DFT results

| Compound | System | Functional | Remark | Molecular adsorption energy (negative if bound) [eV] |
|---|---|---|---|---|
| clean TiN(100) | (ethylcyclopentadienyl)(pyrrolyl)ruthenium adsorbed on a full inhibitor layer of acetic acid (bound by AcOH → C2H3O2* + ½ H2; 5.6 per nm²), less one molecule per cell,, 1.78 nm² supercell | r2SCAN+rVV10 | not checked against measurements; its electronic state is in doubt | -1.34 |